First-principles data

Q: What does r²SCAN give for MgCd2Zn3O6 (space group Cm) (remark: doubtful: it includes the strain energy of another functional's geometry)?
A: The ΔH_f is -1.67 eV atom⁻¹.

Task: estimate the PBEsol result for Co3Ni2Ru (space group Pmmm).
Answer: ΔH_f 0.09 eV atom⁻¹

Q: What does r²SCAN give for InGaZnO4 (space group R3m)?
A: The ΔH_f is -1.88 eV atom⁻¹.

Task: estimate the PET-OMat-S (machine-learned potential) result for Co6IrPtRh4 (space group P1).
Answer: ΔH_f 0.02 eV atom⁻¹

Q: What does PET-OMat-S (machine-learned potential) give for In2NPSr4 (space group Amm2)?
A: The ΔH_f is -0.59 eV atom⁻¹.

Q: What does PBEsol give for Ca2MgPb2Sr (space group Pmn21) (remark: doubtful: it includes the strain energy of another functional's geometry)?
A: The ΔH_f is -0.48 eV atom⁻¹.

Q: What does PBEsol give for AlN8Sc6Y (space group Fm-3m) (remark: doubtful: it includes the strain energy of another functional's geometry)?
A: The ΔH_f is -2.18 eV atom⁻¹.

Q: What does PBEsol give for MnP-type palladium monogermanide (remark: doubtful: it includes the strain energy of another functional's geometry)?
A: The ΔH_f is -0.50 eV atom⁻¹.

Q: What does optB86b-vdW give for thallium indium disulfide (space group I222)?
A: The ΔH_f is -0.44 eV atom⁻¹.

Q: What does PBEsol give for FeNiB2 (space group P21/m)?
A: The ΔH_f is -0.40 eV atom⁻¹.

Q: What does PW91 give for C6HfNb3Ti2 (space group C2/m) (remark: doubtful: it includes the strain energy of another functional's geometry)?
A: The ΔH_f is -0.80 eV atom⁻¹.

Q: What does optB88-vdW give for a two-dimensional crystal of Cl2NbS2 (space group C2/m) (1L)?
A: The ΔH_f is -1.30 eV atom⁻¹.

Q: What does LDA give for ordered Hf0.5Ti0.5GeSi (space group F222) (remark: doubtful: it includes the strain energy of another functional's geometry)?
A: The ΔH_f is -0.55 eV atom⁻¹.

Task: estimate the PET-MAD-S 1.6 (machine-learned potential) result for ordered MgSi0.5Ge0.5N2 (space group Pc).
Answer: ΔH_f -1.08 eV atom⁻¹

Q: What does LDA give for a sheet of Bi3SbTeSe5?
A: The ΔH_f is -0.20 eV atom⁻¹.

Task: estimate the PBEsol result for titania (space group Pnma).
Answer: ΔH_f -3.05 eV atom⁻¹
In the lab, TiO2 (phase not stated) shows a formation enthalpy of -218 kcal/mol, or -3.151 eV/atom (298 K).

Task: estimate the PBE result for PdSi2Ti (space group P21/m).
Answer: ΔH_f -0.50 eV atom⁻¹

Task: estimate the PBE result for Cs2CaHgF6 (space group Fm-3m).
Answer: ΔH_f -2.73 eV atom⁻¹

Task: estimate the PBEsol result for Zn5SSe3Te (space group Imm2).
Answer: ΔH_f -0.62 eV atom⁻¹

Task: estimate the PBEsol result for Rb3B2Ta3O12 (space group P-62m).
Answer: ΔH_f -2.66 eV atom⁻¹

Task: estimate the r²SCAN+D3(BJ) result for BiBr6Sb (space group C2) (remark: doubtful: it includes the strain energy of another functional's geometry).
Answer: ΔH_f -0.95 eV atom⁻¹

Task: estimate the PET-OMat-S (machine-learned potential) result for chalcopyrite magnesium silicon phosphide.
Answer: ΔH_f -0.43 eV atom⁻¹

Task: estimate the PBE result for TaWSi4 (space group C2/m) (remark: doubtful: it includes the strain energy of another functional's geometry).
Answer: ΔH_f -0.37 eV atom⁻¹

Task: estimate the PBE result for Al4TaTi (space group Amm2).
Answer: ΔH_f -0.34 eV atom⁻¹